Q: What does GGA-PBE give for the (11-20) face of LiAlS2 (lithium aluminum disulfide) in R3m (3.8 Å thick)?
A: The surface energy σ is 0.11 J/m^2.

Q: What does PBE+D3(BJ)+SOC give for the (110) surface of zinc-blende MgSe in F-43m (8.4 Å film) (remark: doubtful: it includes the strain energy of another functional's geometry)?
A: The surface energy σ is 0.63 J/m^2.

Q: What does GGA-PBE give for the γ-CuTi(101) surface in P4/nmm (8.3 Å thick)?
A: The surface energy σ is 2.16 J/m^2.

Task: estimate the PET-OMAD-S (machine-learned potential) result for the (010) surface of Bi2Sb2S3Te3 in Cm (6.2 Å film) (remark: doubtful: the cell's symmetry or starting geometry may have kept it from a lower structure).
Answer: surface energy σ 0.36 J/m^2

Task: estimate the vdW-DF result for the beta-tin nitride(0001) surface (3.5 Å thick) (remark: doubtful: it includes the strain energy of another functional's geometry).
Answer: surface energy σ 0.88 J/m^2

Q: What does GGA-PBEsol give for the Cr3Se4(001) surface in C2/m (16.8 Å thick)?
A: The surface energy σ is 1.23 J/m^2.

Q: What does GGA-PBE give for the (010) surface of β-TaNO in P21/c (7.6 Å film)?
A: The surface energy σ is 2.94 J/m^2.

Task: estimate the r²SCAN result for the C3MoSi2(010) surface in Imm2 (19.2 Å thick) (remark: doubtful: it includes the strain energy of another functional's geometry).
Answer: surface energy σ 1.73 J/m^2